DFT results

rev-vdW-DF2 gives the surface reaction CH$_3$N(CH$_2$)CH$_3$* → CH$_3$N(CH)CH$_3$* + H* over θ-CuAl$_2$(101) (Al/Cu termination) a d(C–H) at the transition state for the bond being cleaved of 1.76 angstrom, a rigid-slab imaginary frequency at the first-order saddle point, given as a positive number of 611 cm^-1, a net atomic Bader charges summed over the adsorbate in the transition state of -0.72 e and a ZPE correction to E$_a$,fwd of -0.19 eV.
rev-vdW-DF2 gives the CHCCCHCHO + O → CHCCCHCO + OH reaction with all species adsorbed on Ir(100) a d(C–H) at the transition state for the bond being cleaved of 1.41 angstrom, a d(H–O) at the transition state for the incipient bond of 1.21 angstrom, a rigid-slab imaginary frequency at the first-order saddle point, given as a positive number of 1398 cm^-1, a net atomic Bader charges summed over the adsorbate in the transition state of -1.39 e and a ZPE correction to E$_a$,fwd of -0.15 eV.
rev-vdW-DF2 gives the reaction Rh(acac)(cod)* + O* → Rh(cyclo[CH2CH2CHCHCH2CHCHCH])(acac)* + OH* on Rh(111) precovered with 7.6 O per nm² (1.57 nm² cell, acac: acetylacetonate, cod: 1,5-cyclooctadiene) (remark: the layer has a lower arrangement that the search missed; the layer rearranges into a higher form than its reference, and a lower one may exist; the search may have missed a lower arrangement of the layer) a d(C–H) at the transition state for the bond being cleaved of 1.54 angstrom, a d(H–O) at the transition state for the incipient bond of 1.09 angstrom, a rigid-slab imaginary frequency at the first-order saddle point, given as a positive number of 574 cm^-1, a net atomic Bader charges summed over the adsorbate in the transition state of -0.23 e and a ZPE correction to E$_a$,fwd of -0.18 eV.